Calculated properties

compound  system  functional  distance between the central Y atom and a coordinating C atom [Å]  yttrium–oxygen distance [Å]  bond angle ∠(C–Y–C) [°]  angle between the Y–C and Y–O bonds [°]
gaseous YEt2(OH)  name: diethyl(hydroxo)yttrium  ωB97X-D3(BJ)  2.337  2.029  116  120